Calculated properties

crystal & functional & interface energy per unit area [J m⁻²] \\
\hline
Mo2N on β-Ga2O3(010) & r²SCAN & 0.87 \\
film of TaCr$_2$ on AlN(0001) & r²SCAN & 2.86 \\
film of TiSi$_2$ on Si(111), with interfacial Be & r²SCAN & 1.34 \\
V3B2 on β-Ga2O3(100) & r²SCAN & 0.18 \\
film of TiCr$_2$ on ZnSe(001) & r²SCAN & 0.32 \\
film of TiC on AlGaN$_2$(000$\bar{1}$) & r²SCAN & -1.23 \\
film of VIr$_3$ on ZnO(000$\bar{1}$) & r²SCAN & 1.66 \\
film of LaRu$_2$ on InAlAs$_2$(110) & r²SCAN & -1.02 \\
LaPt2 on SiGe(001) & r²SCAN & -0.38 \\
film of Nb$_3$Ge on diamond(111) & r²SCAN & 3.27 \\
film of Mo$_3$Ge on InGaAs$_2$(001) & r²SCAN & 1.06 \\
film of W on CdSe(10$\bar{1}$0) & r²SCAN & 1.63 \\
film of Lu on AlP(001) & r²SCAN & -1.35 \\
film of Ti$_5$Si$_3$ on Si(110), with interfacial C & r²SCAN & 0.87 \\
film of InP$_3$ on Si(100) & r²SCAN & 0.40 \\
film of MgRh on AlP(001) & r²SCAN & 0.24 \\
film of Zr$_3$Cu$_4$Si$_2$ on ZnO(10$\bar{1}$0) & r²SCAN & -3.86 \\
film of LaIr$_2$ on Ge(110) & r²SCAN & 0.02 \\
film of Sm on CdS(0001) & r²SCAN & -3.96 \\
ZrN on Ge(111) & r²SCAN & 1.80 \\
film of Hf$_2$Pd on GaN(0001) & r²SCAN & -0.34 \\
film of Hf$_5$Sn$_3$ on 4H-SiC(0001) & r²SCAN & 1.43 \\
film of NbNi$_3$ on AlGaAs$_2$(110) & r²SCAN & 1.13 \\
film of Zr$_3$Cu$_4$Si$_2$ on SiGe(110) & r²SCAN & 0.71 \\